Q: What does PBE give for Cr4PdC2P (space group #140)?
A: The unit-cell parameter a is 5.413 angstrom and the lattice parameter c is 11.30 angstrom.

Task: estimate the vdW-DF result for ZnNi3O4 (space group #166).
Answer: largest on-site spin moment 1.334 μ_B

Task: estimate the LDA result for GeS2 (space group #137) ((001)-plane biaxial strain: -4.5%, cell clamped out of plane).
Answer: strain energy per atom 45.25 meV per atom and mean biaxial stress (tension positive) -8.534 GPa

Task: estimate the r2SCANh result for MgCo2O3 (space group #156) (remark: not the ground state).
Answer: largest on-site spin moment 2.669 μ_B